Simulation summary

Task: estimate the GFN1-xTB (tight binding) result for monoclinic Ta1 W7 (space group C2/m) ((001) plane strained biaxially by -1.5%).
Answer: atomic volume 16.4 A^3/atom

Q: What does PET-OMat-S (machine-learned potential) give for orthorhombic Cd1 Co1 F4 (space group Cmmm)?
A: The minimum optical phonon frequency ω_min at the Γ point (imaginary modes negative) is 36.55 1/cm.